{"compound": "o-HfO2", "space_group": "Pca2_1, No. 29", "system": "carbon atom occupying an oxygen lattice site adjacent to an oxygen vacancy, charge +1, spin 1/2, on the O site with 4 Hf at a mean 2.18 Å and the O site with 4 Hf at a mean 2.18 Å, about C1 symmetry, nucleus: Hf with 6 O at 1.99 to 2.84 Å and 1 C at 2.15 Å, 2.15 Å from the atom with the most spin", "method": "PBEsol on HSE06 geometries", "remark": "this charge is never the stable one; the electron may be partly the host's own", "Voronoi atomic spin population ρ [electrons]": 0.009}